DFT results

Calculations on a neutral sulfur-on-selenium antisite defect (S_Se) in HfZrS2Se2 (space group P-3m1) (cell size N_atoms = 24) with r2SCAN+D3(BJ) yield an average outward relaxation of the first-neighbor shell around the defect of -0.024 Å and a largest displacement of a host atom of 0.024 Å.